Computed values

Se/Se-interfaced GaSe-type Ga₂SSe bilayer, atomic planes S-Ga-Ga-Se-Se-Ga-Ga-S from the bottom, sliding AbbA BccB to AbbA CaaC, anion positions in capital letters, lowest atomic plane first; HSE06-D3(BJ) on r²SCAN+rVV10 geometries (remark: not checked against measurements); change in the electrostatic potential step (vacuum above minus below): 31.5 mV; switchable 2D polarization (half the magnitude of the change in the vertical dipole per area): 0.139 pC/m
bilayer of GaSe-type GaInS2 (S-Ga-In-S from the bottom) on SnS2 sliding from AbC AccA to AbC BaaB stacking, anion positions in capital letters, lowest plane first, strained to remove the lattice mismatch; HSE06-D3(BJ) on r²SCAN+rVV10 geometries (remark: not checked against measurements); change in the electrostatic potential step (vacuum above minus below): -27.3 mV; switchable 2D polarization (half the magnitude of the change in the vertical dipole per area): 0.121 pC/m
bilayer of H-WSTe (S-W-Te from the bottom) on H-WSTe (Te-W-S from the bottom) sliding from AbA BcB to AbA CaC stacking, anion positions in capital letters, lowest atomic plane first; HSE06-D3(BJ) on r²SCAN+rVV10 geometries (remark: not checked against measurements); change in the electrostatic potential step (vacuum above minus below): 140.5 mV; switchable 2D polarization (half the magnitude of the change in the vertical dipole per area): 0.622 pC/m
bilayer of GaSe-type GaInS2 (S-In-Ga-S from the bottom) on GaSe-type GaInS2 (S-Ga-In-S from the bottom) sliding from AbbA BccB to AbbA CaaC stacking, anion positions in capital letters, lowest atomic plane first; HSE06-D3(BJ) on r²SCAN+rVV10 geometries (remark: not checked against measurements); change in the electrostatic potential step (vacuum above minus below): -7.0 mV; switchable 2D polarization (half the magnitude of the change in the vertical dipole per area): 0.031 pC/m
two WSSe layers sliding from AbA BcB to AbA CaC stacking, the top one S-W-Se and the bottom one Se-W-S from below, +2% in-plane biaxial strain, sites labeled bottom to top, uppercase for anions and lowercase for cations; HSE06-D3(BJ) on r²SCAN+rVV10 geometries (remark: not checked against measurements); change in the electrostatic potential step (vacuum above minus below): 125.0 mV; switchable 2D polarization (half the magnitude of the change in the vertical dipole per area): 0.553 pC/m
bilayer of GaSe-type Ga2SeTe (Te-Ga-Ga-Se from the bottom) on SnSe2 sliding from AbC AbbA to AbC BccB stacking, anion positions in capital letters, lowest plane first, strained to remove the lattice mismatch; r²SCAN+rVV10 (remark: not checked against measurements; rough, as the gap is nearly or fully closed); change in the electrostatic potential step (vacuum above minus below): 45.7 mV; switchable 2D polarization (half the magnitude of the change in the vertical dipole per area): 0.202 pC/m; interlayer binding energy (in AbC AbbA stacking): 15.94 meV/Å²; sliding barrier (out of AbC AbbA stacking): 18.24 meV per unit cell; sliding barrier per area (out of AbC AbbA stacking): 1.409 meV/Å²; sliding barrier (out of AbC BccB stacking): 16.58 meV per unit cell
a bilayer of H-MoSTe (S-Mo-Te from the bottom) sliding from AbA BaB to AbA CbC stacking, sites lettered from the bottom, anions in capitals; rev-vdW-DF2 (remark: not checked against measurements; rough, as the gap is nearly or fully closed); change in the electrostatic potential step (vacuum above minus below): -30.4 mV; switchable 2D polarization (half the magnitude of the change in the vertical dipole per area): 0.135 pC/m
antiparallel bilayer of CdI2-type ZnBr2 on GaSe sliding from AbbA BaC to AbbA CbA stacking, anion positions in capital letters, lowest plane first, strained to remove the lattice mismatch; HSE06-D3(BJ) on r²SCAN+rVV10 geometries (remark: not checked against measurements); change in the electrostatic potential step (vacuum above minus below): 12.4 mV; switchable 2D polarization (half the magnitude of the change in the vertical dipole per area): 0.055 pC/m